r²SCAN+rVV10 run on free-standing HfO2 slab (parent phase: polar orthorhombic Pca21, orientation: (010), cation layers: 6), polar axis along c, 1 H2O adsorbed on each surface per 26 Å² cell (remark: not checked against measurements; the bare film is only metastable; sensitive to the arrangement of H) finished: ionization energy shift with respect to the bare film (referenced to the bulk band edge, average of both faces) = -0.88 eV
PW6B95-D3(BJ)//ωB97X-D3(BJ) run on gas-phase abstraction TaH3Cp2 + CH3 → TaH2Cp2 + CH4 (remark: the same calculation in ωB97M-V missed its lab check on activation energies; strong spin-orbit coupling is left out) finished: 298 K activation enthalpy for the doublet channel measured from the separated-reactant asymptote = 0.9 kJ mol⁻¹
LAK on r²SCAN geometries run on amorphous In-Ga oxide (In:Ga = 2:1), O atom (bonded to 3 In and 1 Ga; 2.78 Å from the defect) at an O vacancy holding two H (charge 0; as two H on metals; the missing O was bonded to 1 In and 2 Ga; nearest metals Ga at 1.9 Å, Ga at 2.0 Å, In at 2.5 Å, In at 3.1 Å and In at 3.3 Å) (remark: such values missed their lab check; a learned potential made the glass) finished: ¹⁷O QCC (C_Q) = 2.54 MHz
a mean-field microkinetic model on r²SCAN+rVV10//rev-vdW-DF2 (worse than guessing on published processes) run on thermal (non-plasma) ALD of MoSi2 on the Mo/Si-terminated tetragonal MoSi2(110) surface, Mo(C6H6)2 first, then SiHCl3, then H2, doses: 10 Pa for 2 s then 100 Pa for 10 s then 100 Pa for 10 s, with 5 s purges (remark: this model missed its lab check; the model has no sink for the precursor's carbon, so any that stays limits growth; some by-products' volatility is assumed; self-limited growth) finished: net number of Mo atoms deposited per unit area per cycle at 300 °C = 1.4 atoms/nm², net number of Si atoms deposited per unit area per cycle at 300 °C = 2.7 atoms/nm²
transition-state theory on rev-vdW-DF2//r²SCAN+rVV10 run on Si(100)-(2×1), with one H on each dimer atom, reaction Si-H* + SiH2Me2 → Si-SiHMe2* + H2 (ligand exchange on a hydrogen-ended surface), 1.18 nm² cell (remark: not checked against measurements) finished: base-10 log of the elementary-step rate constant, in s⁻¹, from the adsorbed initial state at 300 °C = -5.2, base-10 log of the elementary-step rate constant, in s⁻¹, from the adsorbed initial state at 400 °C = -2.5
r2SCAN run on amorphous oxide with a metal composition of In:Ga:Zn = 4:1:1, O atom (bonded to 1 In, 1 Ga and 1 Zn; 3.66 Å from the defect) at interstitial H (charge -1; as a hydroxyl; nearest metals In at 2.6 Å, In at 2.7 Å, In at 2.8 Å, Zn at 3.2 Å and In at 3.2 Å) (remark: not checked against measurements; a learned potential made the glass; it may ionize in a larger cell; metals trap two of the electrons, and in HSE06 such forms are almost never as stable as charge +1; without the cell's charged background, about 0.2 eV higher per unit of positive charge; with the core hole its sign may differ) finished: O 1s BE shift (initial state only) vs. mean O BE of the defect-free film = -0.10 eV, defect-induced initial-state shift in the O 1s binding energy of the same atom = -0.20 eV
ωB97X-D3(BJ) run on the gas-phase oxidative addition Ru(PhEt) + PH3 → RuH(PhEt)(PH2), PhEt: ethylbenzene finished: r_P–H (broken bond, product geometry) = 2.34 Å, Mayer bond index for the cleaved P-H bond in the product = 0.12, length of the new ruthenium–phosphorus bond in the reaction product = 2.13 Å, Mayer bond order of the product's new ruthenium–phosphorus bond = 1.46, length of the new ruthenium–hydrogen bond in the reaction product = 1.61 Å, Mayer bond order of the product's new ruthenium–hydrogen bond = 0.82
DD-RSH-CAM run on rhombohedral LaAlO3 (R-3c), Rh_La (remark: a charge may not be stable; the carriers may be the host's own) finished: highest stable charge state = 4 e
r²SCAN with HSE06 band edges run on trigonal LiNbO3, Fe_Nb (remark: such peaks were too low in GaN; this method missed its lab check on levels) finished: luminescence band maximum for radiative capture of an electron by the defect with charge 0 = 1.68 eV
HSE06 on r²SCAN+rVV10 geometries run on monolayer NbOI2 in the NbOI2-type structure, with +1% biaxial strain applied, after relaxing an initially polar structure (remark: not checked against measurements) finished: computed E_g = 1.85 eV
DLPNO-CCSD(T)/CBS//B3LYP-D4 plus ωB97M-V/SMD solvation run on the aqueous cleavage of the Si-O bond of Si(OSiH3)F2-OSiH3 (a cluster model of SiO2) by H3PO4, no further explicit waters, etchant at 1 mol/L, an alternative to the lowest path found, associative path (remark: this method missed its lab check) finished: ΔG‡(25 °C, largest rise from reactants or any earlier minimum) = 72.4 kJ mol⁻¹
r2SCAN run on oxygen vacancy complexed with nitrogen in the vicinity of the interface of amorphous Al2O3 with bixbyite-type In2O3(001), in bixbyite In2O3, 7.3 Å from interface 1 (remark: one site in one model; a lower electronic state wasn't relaxed; the defect moves or rebonds away from this site; an unsure charge correction; the same calculation in HSE06 missed its lab check) finished: +5/+4 transition level above the VBM of bixbyite In2O3 = 0.22 eV
PBEsol on HSE06 geometries run on zinc-blende GaAs (F-43m), As_Ga-H_i complex, charge 0, spin 1/2, about C3v symmetry, nucleus: H with 1 As at 1.56 Å, part of the defect, 2.83 Å from the atom with the most spin (remark: this charge is never the stable one) finished: ¹H Fermi contact coupling = 4.44 MHz, ¹H anisotropic hyperfine constant b (A∥ = a + 2b) = 0.62 MHz, ∫(ρ↑ − ρ↓) dV over the atom's Voronoi cell = 0.012 electrons
r2SCAN run on zinc-blende InP (F-43m), C_P-P_In complex, charge state -1 (remark: such values missed their lab check, which had only other elements; one k-point can split like atoms by about 0.3 eV) finished: initial-state P 2p core-level shift ΔE_B with respect to the perfect crystal for the atom at 0.9 Å from the defect centre = 1.10 eV, average change in indium 3d binding energy from its perfect-crystal value for 3 atoms 2.8 Å from the defect center (initial-state approximation) = 0.03 eV, average change in phosphorus 2p binding energy from its perfect-crystal value for 3 atoms 3.2 Å from the defect center (initial-state approximation) = -0.19 eV, average change in phosphorus 2p binding energy from its perfect-crystal value for 6 atoms 4.2 Å from the defect center (initial-state approximation) = -0.21 eV, average change in indium 3d binding energy from its perfect-crystal value for 6 atoms 4.4 Å from the defect center (initial-state approximation) = -0.28 eV, average change in phosphorus 2p binding energy from its perfect-crystal value for 2 atoms 4.9 Å from the defect center (initial-state approximation) = -0.15 eV
HSE06 run on monoclinic ZrO2, La_Zr-Ti_Zr complex, charge 0, spin 1/2, about C1 symmetry, nucleus: Ti with 6 O at 1.85 to 2.14 Å, part of the defect, 2.89 Å from the atom with the most spin (remark: transition-metal guests' couplings missed their lab check; a lower, rearranged state exists) finished: principal value of A(⁴⁷Ti) with the smallest magnitude = 1.42 MHz, principal titanium-47 hyperfine parameter of intermediate magnitude = 1.75 MHz, principal titanium-47 hyperfine parameter of greatest magnitude = 1.90 MHz, core-polarization (CP) term of the ⁴⁷Ti contact hyperfine interaction = -0.80 MHz
PBEsol ΔSCF on HSE06 geometries run on Si3N4 on the polar faces of Al0.25Ga0.75N, N atom (bonded to 3 Si at 1.70 to 1.77 Å; 5.2 Å from the defect's centre; 4.0 Å into the amorphous Si3N4 from the interface at the metal face (0001) of Al0.25Ga0.75N) at an N vacancy (charge -1; 1.2 Å into the amorphous Si3N4 from the interface at the metal face (0001) of Al0.25Ga0.75N) in a stack (remark: atoms' shifts narrowly missed their lab check; one small model of the interface; includes this model's interface dipole) finished: shift in the nitrogen 1s core-electron binding energy from its mean inside the pristine Al0.25Ga0.75N = -0.20 eV, N 1s initial-state shift with respect to the average binding energy in the interior of the Al0.25Ga0.75N without the defect = -0.94 eV, N 1s CLS, final-state term (zero at the mean line inside defect-free Al0.25Ga0.75N) = 0.74 eV
r²SCAN+rVV10 run on β-Si3N4(10-10) slab terminated by 4.5 NH2 and 4.5 NH per square nanometer of surface, surface N atom (bonded to 2 Si, and to O of the adsorbate; 2.5 Å below the adsorbate-free surface's top heavy atom) beside adsorbed atomic O, at a coverage of 0.76/nm² (remark: at best metastable, as a reacted form is lower; a bond of the surface opens) finished: length of the N–Si bond = 1.74 Å, substrate–adsorbate bond distance d(N–O) = 1.49 Å
HSE06 at r²SCAN's lattice run on 4H-SiC (P63mc), B on C's site next to interstitial F, 4H polytype, charge +4, Cs symmetry, atom: the defect's B, with 3 C and 3 Si as neighbours finished: highest local vibrational mode (LVM) frequency with only this atom allowed to move (96-site supercell, single-k-point sampling) = 594 cm⁻¹
RPBE on r²SCAN geometries run on TaN (P-6m2), vacancy-assisted osmium migration, substitutional on the N site, paired with V_N (remark: not checked against measurements; may not be converged with the cell's size) finished: impurity–vacancy binding energy (positive if attractive) = 2.34 eV
r²SCAN ΔSCF on r²SCAN+rVV10 geometries run on OH-terminated amorphous Ta2O5 (4.7 OH nm⁻²), O atom (in C2H3O2; bonded to C, and to Ta of the surface) of reacted acetic acid (split into C2H3O2 (on Ta) and H (on O)), at a coverage of 0.79/nm² (remark: not checked against measurements; one small patch, and a learned potential made the glass; the surface is metastable, as it has a lower form; other products may be lower) finished: O 1s binding energy minus that of O bonded to C in gaseous AcOH = -1.78 eV, initial-state term of ΔE_B(O 1s) relative to O attached to C in AcOH gas = 0.27 eV, final-state component ΔE_final of the O 1s shift from O bonded to C in AcOH gas = -2.05 eV
rev-vdW-DF2 run on RhO(MeCp) adsorbed on Rh(100) (remark: this method missed its lab check; a bond is so stretched that an adsorbate may be little more than its pieces) finished: formation energy referenced to solid Rh and gas-phase CH4, H2O and H2 = 5.05 eV
r2SCAN run on O vacancy with 2 N in place of 2 O beside it near the interface of monoclinic HfO2(001) on amorphous SiO2, defect depth 0.7 Å from interface 1, host m-HfO2 (remark: one site in one model; a nearby site is lower; a lower state of another sort isn't counted; the same calculation in HSE06 missed its lab check) finished: trap level E_t(+2/0) above E_V of monoclinic HfO2 = 1.35 eV
ωB97M-V/SMD//B3LYP-D4 with 12 explicit outer waters and a learned potential's vibrations run on aqueous conversion of [Ce(C2H5O7P2)(OH)(H2O)4] (dodecahedral, singlet, ligand bound by 3 phosphoryl O, protonated at alcohol O and phosphoryl O) to [Ce(C2H5O7P2)(OH)(H2O)3] (pentagonal bipyramidal, singlet, ligand bound by 3 phosphoryl O, protonated at alcohol O and phosphoryl O), balanced by liquid water; ligand, in any protonation state: 1-hydroxyethane-1,1-diphosphonate (remark: not checked against measurements; unsure by about 10 kJ/mol) finished: ΔG°(25 °C) = 49.0 kJ mol⁻¹
LDA + Landauer transport run on Co at the Σ3 (112)[1-10] symmetric tilt grain boundary in fcc Cu, substituting for Cu, 1.6 solute atoms per nm² (remark: the same calculation in r2SCAN missed its lab check on pure metals' clean boundaries; the solute hardly binds there; the solute's site lies off the boundary plane; the functionals differ widely on the added resistance; what a magnetic solute adds depends strongly on the functional; may not be converged) finished: RA of the spin-up channel alone = 0.236 fΩ m², specific resistance of the spin-down channel = 0.711 fΩ m²